Calculated properties

According to DFT (r2SCAN), a (100) slab of ZnMg$_{4}$O$_{5}$ [C2/m] (d$_{slab}$ = 17.2 Å) has an ionization potential (IP) of 4.4 eV.